Y5Rh2Sb (I4/mcm), 121Sb Mössbauer spectrum
functional: DFT (r2SCAN)
isomer shift at Sb nuclei (InSb standard): 1.62 mm/s
electric quadrupole interaction parameter eQV_zz for antimony: 0.31 mm/s
electric field gradient (EFG) V_zz at antimony nuclei: -0.70 ×10²¹ V/m²
asymmetry parameter η of the Sb EFG tensor: 0.00

CaAg (Pm-3m)
functional: DFT (r2SCAN)
mean Bader atomic volume of calcium: 15.1 Å³
mean Bader atomic volume of silver: 35.0 Å³

Zr4NiCuP2 (Pm)
functional: DFT (r2SCAN)
calculated E_gap: 0.00 eV

C12H13O9Rb (#2)
functional: r²SCAN+rVV10
CB effective mass m_n* within the layers: 13 mₑ
density-of-states mass of conduction electrons: 9.5 mₑ
effective DOS N_c (T = 300 K): 7.4e+20 cm^-3
splitting between the lowest and second-lowest conduction bands: 0.01 eV
effective mass of holes: 15 mₑ
in-plane hole effective mass: 15 mₑ